Computed values

Q: What does HSE give for an Al dopant on a Sn site (site 5 of 5) in Rh3Sn5Y2 (P2_1) (on 1 of 20 sublattice sites)?
A: The substitutional energy is 0.17 eV.

Task: estimate the r²SCAN result for an In dopant on an Al site in beta-Al2O5Ti (Cmcm) (on 1 of 12 sublattice sites) (remark: doubtful: the cell isn't fully relaxed).
Answer: substitutional energy 4.62 eV

Q: What does WC give for a Bi dopant on a Te site (next to 3 Cd and 1 Mg) in Cd3MgS3Te (Cm) (on 1 of 4 sublattice sites) (remark: doubtful: it includes the strain energy of another functional's geometry)?
A: The substitutional energy is 1.76 eV.

Q: What does TM give for a Bi dopant on a Ge site in wurtzstannite CdCu2GeS4 (on 1 of 4 sublattice sites) (remark: doubtful: it includes the strain energy of another functional's geometry)?
A: The substitutional energy is 1.53 eV.